DFT results

[r²SCAN+rVV10 with HSE06 band edges] GaAs (100)/BaZnOS (010) junction: valence offset (film less substrate) = 1.94 eV, conduction offset (film less substrate) = -0.134 eV
[r²SCAN+rVV10 with HSE06 band edges] KBiS2 (10-14)/GaAs (110) junction: valence offset (film less substrate) = -1.55 eV, conduction offset (film less substrate) = -1.16 eV
[r²SCAN with hybrid band edges] a-Al2Si2O7 on top of GaN (remark: a learned potential made the glass; this method failed a lab check: barrier for electrons): electron barrier = 3.72 eV
[r²SCAN+rVV10 with HSE06 band edges] HoRh (111)/Ge4As2Te7 (0001) stack (remark: this method failed a lab check: a barrier's change between two metals on one substrate; 4f levels left out): hole barrier = -0.234 eV
[r²SCAN+rVV10 with HSE06 band edges] AlF3 (10-14)/Sc2Te3 (001) junction: valence offset (film less substrate) = -7.99 eV, conduction offset (film less substrate) = 2.43 eV
[r²SCAN+rVV10 with HSE06 band edges] cubic NbN (100)/LaOCl (001) stack (remark: this method failed a lab check: a barrier's change between two metals on one substrate): electron barrier = 0.769 eV, hole barrier = 4.83 eV
[r²SCAN+rVV10] Pna21 CdP2(100) on P21/c TaON(100): work of separation = 0.837 J/m², shortest distance across = 2.35 Å, interface dipole = -0.354 eV
[r²SCAN+rVV10] Fm-3m Pt(100) on I-42d AgAlSe2(110) (remark: this method failed a lab check: work of separation): work of separation = 2.30 J/m²
[r²SCAN+rVV10] ThOTe (001)/CdCN2 (01-12): work of separation = 0.330 J/m², shortest distance across = 3.28 Å, interface dipole = -0.183 eV
[r²SCAN+rVV10] orthorhombic perovskite BaTiO3 (100)/AlInP2 (001) [zincblende (100)], lattice match 3: work of separation = 1.24 J/m², shortest distance across = 2.11 Å, interface dipole = 0.287 eV
[r²SCAN+rVV10 with HSE06 band edges] AlSb (110)/Mg2NF (001) junction: valence offset (film less substrate) = 1.72 eV, conduction offset (film less substrate) = -0.401 eV
[r²SCAN+rVV10] Cc Cu2SnS3(010) on Fd-3m Ca2Nb2O7(110): work of separation = 0.859 J/m², shortest distance across = 2.04 Å, interface dipole = 0.558 eV
[r²SCAN+rVV10] monoclinic MoO2 (010)/tetragonal YSi2 (001), lattice match 2: work of separation = 2.19 J/m², shortest distance across = 1.68 Å, contact potential = 0.219 eV
[r²SCAN+rVV10 with HSE06 band edges] 1L PtTe2 in contact with Ti3C2Cl2 (remark: this method failed a lab check: a barrier's change between two contacts, against spectra): electron barrier = 0.706 eV, hole barrier = -0.0552 eV
[r²SCAN+rVV10 with HSE06 band edges] SrZnO2 (001)/SrY2O4 (100) junction: valence offset (film less substrate) = 0.511 eV, conduction offset (film less substrate) = -0.934 eV
[r²SCAN+rVV10 with HSE06 band edges] NbP (001)/YN (100) stack (remark: this method failed a lab check: a barrier's change between two metals on one substrate): electron barrier = 0.205 eV, hole barrier = 0.860 eV
[GGA-PBEsol] YSc3O6 [Ia-3]: formation energy = -3.62 eV per atom
[r²SCAN+rVV10] Si2CN4 (100)/SrF2 (110): work of separation = 0.908 J/m², shortest distance across = 1.67 Å, interface dipole = 2.23 eV
[r²SCAN+rVV10 with HSE06 band edges] ScAl3 (110)/TiS3 (001) stack (remark: this method failed a lab check: a barrier's change between two metals on one substrate): electron barrier = 0.134 eV, hole barrier = 0.952 eV
[r²SCAN+rVV10 with HSE06 band edges] YOF (0001)/Ni (111) interface: electron barrier = 3.08 eV
[r²SCAN+rVV10] Si2CN4 (100)/RuGa2 (111): work of separation = 1.43 J/m², shortest distance across = 1.83 Å, interface dipole = 1.22 eV
[r²SCAN+rVV10] C2/m Sb2AsS2(20-1) on Fm-3m NaCl(110): work of separation = 0.384 J/m², shortest distance across = 2.98 Å, interface dipole = -0.0803 eV
[r²SCAN+rVV10 with HSE06 band edges] Bi2Te3 on GaSe: electron barrier from the lower sheet into the upper = -1.64 eV
[HSE06 with r²SCAN's spin-orbit shift] ZrSe3/GaS bilayer: calculated lower sheet's gap = 3.30 eV, calculated upper sheet's gap = 1.22 eV